Calculated properties

| Formula | Symmetry | Case | Functional | Remark | VBM depth below vacuum [eV] |
|---|---|---|---|---|---|
| monoclinic InBr3 | C2/m | 2D form, 2 layers | GGA-PBE | - | 7.2 |
| chalcopyrite CdGeP2 | I-42d | (110) surface, 8.1 Å film | GGA-PBEsol | - | 5.3 |
| beta-Ga2Se3 | Cc | (010) surface, 11.7 Å film | PBE+D3(BJ) | - | 5.2 |
| monoclinic ordered Sb2Se1.5Te1.5 | Pm | 2D form, 1 layer | PBE+D3 | doubtful | 5.4 |